First-principles data

Q: What does r²SCAN give for FeTi2Si2 [C2/m] (-2% biaxial strain in the (001) plane)?
A: The unit-cell parameter a is 9.136 angstrom, the unit-cell edge length b is 3.694 angstrom, the length of lattice vector c is 8.960 angstrom, the volumetric mass density is 5.128 g/cc, the mean nearest-neighbour distance is 2.352 angstrom and the minimum distance from Fe to its nearest neighbors is 2.165 angstrom.

Q: What does r²SCAN+rVV10 give for Sn4H8N2S2 [C2/c]?
A: The volume per atom is 16.3 A^3/atom.

Q: What does PBEsol give for Pb3Sn2Se5 [I4/mmm] (+1% biaxial strain in the (001) plane, other dimensions held)?
A: The strain energy Es is 2.413 meV per atom and the average in-plane normal stress (+ tensile, − compressive) is 1.405 GPa.

Q: What does LDA give for ZrTi2NiSi4 [Pm]?
A: The volume per atom is 14.7 A^3/atom.

Q: What does LDA (VWN) give for PuTe [Pm-3m]?
A: The magnetic moment is 2.92 Bohr magnetons per atom.

Task: estimate the PET-MAD-S 1.6 (machine-learned potential) result for Pb2ZnSnTe4 (lead zinc tin telluride) [#123] (under 1.5 GPa).
Answer: volume per atom 30.8 A^3/atom

Q: What does r²SCAN+D3(BJ) give for TeSeO4 [P-1]?
A: The electron band mass is 1.57 m_e.

Task: estimate the MACE-MPA-0 (machine-learned potential) result for the Ti-Ag-Al compound TiAg2Al4 [#166].
Answer: formation energy -0.10 eV per atom

Task: estimate the SevenNet-0 (machine-learned potential) result for the Co-Ag-Ru compound Co2AgRu4 [#44] (remark: doubtful: it relaxed to a cell whose proportions differ from the given one's by over 8%).
Answer: formation energy 0.26 eV per atom

Task: estimate the MS0 result for PbZn4S5 [I-4m2].
Answer: directionally averaged hole effective mass (harmonic mean) 0.454 m_e

Q: What does PBEsol give for the Fe-Co-Al compound FeCoAl2 [#123]?
A: The volumetric mass density is 6.165 g/cc, the mean nearest-neighbour distance is 2.451 angstrom, the unit-cell parameter a is 2.831 angstrom, the length of lattice vector c is 5.670 angstrom and the ⟨dNN⟩ (Co site, 14-fold coordination) is 2.618 angstrom.

Q: What does PET-MAD-S 1.6 (machine-learned potential) give for Mg2AgBr5 (magnesium silver bromide) [#63] (remark: without LO-TO splitting)?
A: The highest-frequency Γ mode without LO–TO splitting is 275 cm^-1.

Q: What does BEEF-vdW give for CdZnSSe [P63mc]?
A: The formation energy is -0.71 eV per atom.

Task: estimate the PBEsol result for ordered Sn0.375Ge0.625Se [#8].
Answer: ⟨dNN⟩ (Se site, 6-fold coordination) 2.865 angstrom

Q: What does r²SCAN give for the Rh-Co compound RhCo7 [#187] (-2.4% equibiaxial strain in (11-20))?
A: The strain along the (11-20) plane normal is 4.599 %.

Task: estimate the r²SCAN result for BaSb (barium antimonide) [#194].
Answer: volumetric mass density 5.014 g/cc, mean nearest-neighbour distance 3.439 angstrom, unit-cell parameter a 5.470 angstrom, length of lattice vector c 6.623 angstrom and ⟨dNN⟩ (Sb site, 8-fold coordination) 3.502 angstrom

Experimentally, BeSe (zincblende, F-43m) has a smallest direct gap of 5.5 eV (direct gap at zone centre).
Task: estimate the GW (G0W0 from r²SCAN) result for NiAs-type BeSe.
Answer: theoretical lowest direct bandgap 3.456 eV

Q: What does SevenNet-0 (machine-learned potential) give for ordered Si1.5Ge0.5C3 [#8] (uniaxial strain ε = +2.4% along [100])?
A: The strain energy Es is 5.247 meV per atom and the uniaxial stress (+ tensile, − compressive) is 7.261 GPa.

Task: estimate the PBEsol result for B7N4P3 [#119] (uniaxial strain ε = +1% along [100]).
Answer: directionally averaged hole effective mass (harmonic mean) 0.305 m_e, strain energy Es 1.252 meV per atom and uniaxial stress (+ tensile, − compressive) 5.129 GPa

Task: estimate the LDA result for 4H-Ge (uniaxial strain ε = +2% along [0001]).
Answer: strain energy Es 3.943 meV per atom and uniaxial stress (+ tensile, − compressive) 2.746 GPa

Q: What does HSE12 give for Ba2SrIn3Ge3H3 [#146]?
A: The reflectivity R(λ = 589 nm) is 39.20 %, the real part of the complex refractive index at 589 nm is 4.206, the extinction coefficient k at 589 nm is 0.755, the real part of the complex refractive index at 193 nm is 0.913 and the extinction coefficient k at 193 nm is 2.061.

Task: estimate the PBEsol result for AlPS2 [#13].
Answer: volume per atom 18.3 A^3/atom

Q: What does PBEsol give for WSb4 (tungsten antimonide) [#15]?
A: The D(E) averaged from about 0.2 eV below to about 0.2 eV above EF is 0.399 states/eV per atom, the arithmetic mean of the Voigt and Reuss shear moduli is 28.07 GPa, the aggregate Young's modulus Y (VRH) is 74.80 GPa, the Poisson's ratio νH in the Hill approximation is 0.333, the polycrystalline longitudinal sound velocity is 3.629 km/s and the polycrystalline transverse sound velocity is 1.817 km/s.

Task: estimate the HSE06 result for CsAlS2 [C2/c].
Answer: unit-cell parameter a 7.638 angstrom, unit-cell edge length b 12.45 angstrom, length of lattice vector c 5.790 angstrom, volumetric mass density 2.914 g/cc, mean nearest-neighbour distance 2.618 angstrom and conventional unit-cell parameter β 112.0 degrees